Computed values

compound  symmetry  system  functional  remark  result
perovskite calcium hafnium sulfide  -  -  r2SCAN+rVV10  -  effective hole mass mh* along the direction of largest mass 2.06 mₑ; energy separation between the highest and second-highest valence bands at the VBM k-point 0.20 eV; minimum interband spacing to the next-higher band over near-edge electron states 0.14 eV; minimum energy spacing between the highest and second-highest valence bands near the band edge 0.02 eV; energy separation between the CBM and the opposite-spin conduction band edge 0.00 eV; splitting between the spin-up and spin-down valence band maxima 0.00 eV
Zr2BCl2  P-3m1  -  r2SCAN+D4  -  calculated density 4.50 g/cm^3; energy relative to competing phases -66 meV atom⁻¹; N(EF) 0.23 per eV per atom
calcium titanium oxide (Ca₂TiO₄)  #14  -  r²SCAN  -  enthalpy of formation -3.4 eV atom⁻¹
AgWO₃(OH)·H₂O  #4  gap: HSE06, wavelength: 589, thickness: 500  r2SCAN+rVV10 with independent particles and HSE06's gap, where absorption reaches 1 per μm  0.49 eV above the gap  photon energy at which the absorption coefficient reaches 1 μm⁻¹ 3.57 eV
cesium tin oxide (Cs₂SnO₂)  #19  -  r2SCAN+rVV10  -  volume 27 Å³/atom
barium lanthanum tantalum oxide (Ba₂LaTaO₆)  #148  -  a calculation of effective masses (r2SCAN on HSE06's structure, without spin-orbit coupling)  -  hole effective mass in the lightest direction 2.61 mₑ; effective hole mass mh* along the direction of largest mass 3.79 mₑ; energy separation between the highest and second-highest valence bands at the VBM k-point 0.21 eV; minimum interband spacing to the next-higher band over near-edge electron states 0.09 eV; minimum energy spacing between the highest and second-highest valence bands near the band edge 0.01 eV
rubidium copper oxide (RbCuO)  #139  -  r2SCAN+rVV10  -  mean refractive index change per unit pressure 16.88 10⁻³ per GPa; maximum stress-optic coefficient 17.3 per TPa; maximum M2 (longitudinal acoustic mode) 17 10⁻¹⁵ s³/kg; largest Brillouin scattering figure of merit n⁷p²/ρv 245.4 10⁻⁹ m² s/kg
SnGe₂O₆  #162  -  r²SCAN  -  net magnetic moment μ 0.0 Bohr magnetons per atom